Calculated properties

Task: estimate the PBEsol result for CdZn5Hg6Se4Te8 (space group Fmm2, no. 42).
Answer: enthalpy of formation -0.30 eV atom⁻¹

Task: estimate the r2SCAN result for SnGe3S2Se2 (space group R3m, no. 160) (remark: doubtful: it includes the strain energy of another functional's geometry).
Answer: enthalpy of formation -0.20 eV atom⁻¹

Q: What does rev-vdW-DF2 give for NiS6F2 (space group P-1, no. 2)?
A: The enthalpy of formation is -0.59 eV atom⁻¹.

Q: What does SG4 give for IrTaGe (space group F-43m, no. 216) (remark: doubtful: it includes the strain energy of another functional's geometry)?
A: The enthalpy of formation is -0.60 eV atom⁻¹.

Q: What does r2SCAN+rVV10 give for PtSnNb2S8 (space group Pm)?
A: The enthalpy of formation is -0.88 eV atom⁻¹.

Task: estimate the MACE-MPA-0 (machine-learned potential) result for Ir4As4Te3Se (space group R3, no. 146).
Answer: enthalpy of formation -0.44 eV atom⁻¹

Q: What does r2SCAN+rVV10+SOC give for PbF3 (space group Fm-3m, no. 225)?
A: The enthalpy of formation is -2.18 eV atom⁻¹.

Task: estimate the PBEsol result for ZnYMg (space group P-62m, no. 189).
Answer: enthalpy of formation -0.28 eV atom⁻¹

Task: estimate the HSE06 result for AuYSrSe2S (space group Pm, no. 6).
Answer: enthalpy of formation -1.66 eV atom⁻¹

Task: estimate the SOGGA11 result for Pt6CuNi3Al6 (space group I4mm) (remark: doubtful: it includes the strain energy of another functional's geometry).
Answer: enthalpy of formation -0.57 eV atom⁻¹

Q: What does HSE06 give for GaCu2BaS4 (space group I-42m, no. 121) (remark: doubtful: it includes the strain energy of another functional's geometry)?
A: The enthalpy of formation is -0.93 eV atom⁻¹.

Task: estimate the r2SCAN result for Al5ZrSc2 (space group I4/mmm, no. 139).
Answer: enthalpy of formation -0.50 eV atom⁻¹

Q: What does SCAN+rVV10 give for Rh2RuFeLa4Ge8 (space group Cm, no. 8) (remark: doubtful: it includes the strain energy of another functional's geometry)?
A: The enthalpy of formation is -0.84 eV atom⁻¹.

Q: What does optB88-vdW give for Al2B2N3As (space group Cm) (remark: doubtful: it includes the strain energy of another functional's geometry)?
A: The enthalpy of formation is -0.74 eV atom⁻¹.

Task: estimate the SevenNet-0 (machine-learned potential) result for In2Sc4O (space group I4/mmm, no. 139) (remark: doubtful: it relaxed to a cell whose proportions differ from the given one's by over 8%).
Answer: enthalpy of formation -1.16 eV atom⁻¹

Task: estimate the r2SCAN+rVV10 result for Cu2Sr3BaAs2O2 (space group Pm, no. 6).
Answer: enthalpy of formation -1.63 eV atom⁻¹

Task: estimate the HSE06 result for Ba2Sr2Se3Te (space group I4/mmm).
Answer: enthalpy of formation -2.15 eV atom⁻¹

Q: What does r2SCAN give for CoCr5Mn3 (space group Imm2, no. 44) (remark: doubtful)?
A: The enthalpy of formation is 0.17 eV atom⁻¹.

Task: estimate the r2SCAN+rVV10 result for 1T-PdSe2 (space group P-3m1) (remark: doubtful: it includes the strain energy of another functional's geometry).
Answer: enthalpy of formation -0.33 eV atom⁻¹

Task: estimate the vdW-DF-cx result for InMgPt4La4 (space group P4/m, no. 83) (remark: doubtful: it includes the strain energy of another functional's geometry).
Answer: enthalpy of formation -0.98 eV atom⁻¹

Q: What does WC give for Ca2Sn2AsP (space group P4mm) (remark: doubtful: it includes the strain energy of another functional's geometry)?
A: The enthalpy of formation is -0.81 eV atom⁻¹.

Q: What does r2SCAN+D3(BJ)-ATM+SOC give for AlMg3Ba2Ge4 (space group P-4m2, no. 115)?
A: The enthalpy of formation is -0.51 eV atom⁻¹.

Task: estimate the PET-OMat-S (machine-learned potential) result for TlHg2AgS4 (space group I-42m, no. 121).
Answer: enthalpy of formation -0.14 eV atom⁻¹

Task: estimate the PBEsol result for Ni2CaO5 (space group Pmmn, no. 59) (remark: doubtful).
Answer: enthalpy of formation -1.22 eV atom⁻¹

Q: What does PBEsol give for Bi5Se8 (space group F-43m, no. 216)?
A: The enthalpy of formation is -0.25 eV atom⁻¹.

Q: What does LDA give for Hg2CdAg3P3S12 (space group C2, no. 5) (remark: doubtful: it includes the strain energy of another functional's geometry)?
A: The enthalpy of formation is -0.33 eV atom⁻¹.

Task: estimate the BEEF-vdW result for Ag8Ge (space group I4/mmm, no. 139) (remark: doubtful: it includes the strain energy of another functional's geometry).
Answer: enthalpy of formation 0.07 eV atom⁻¹

Task: estimate the SevenNet-0 (machine-learned potential) result for Hg3Zn3Cd2S2Te6 (space group C2, no. 5).
Answer: enthalpy of formation -0.39 eV atom⁻¹

Task: estimate the TM result for Sc6As4SeS (space group C2, no. 5) (remark: doubtful: it includes the strain energy of another functional's geometry).
Answer: enthalpy of formation -1.61 eV atom⁻¹

Task: estimate the vdW-DF2 result for Na5HCl2F2 (space group C2/m, no. 12) (remark: doubtful: it includes the strain energy of another functional's geometry).
Answer: enthalpy of formation -2.12 eV atom⁻¹

Task: estimate the rVV10 result for a nanosheet of PdSe6I2 (space group P-1, no. 2) (1 layer) (remark: doubtful: it relaxed to a cell whose proportions differ from the given one's by over 8%).
Answer: enthalpy of formation -0.06 eV atom⁻¹

Task: estimate the rev-vdW-DF2 result for ZrTe2S (space group P21/m, no. 11).
Answer: enthalpy of formation -0.93 eV atom⁻¹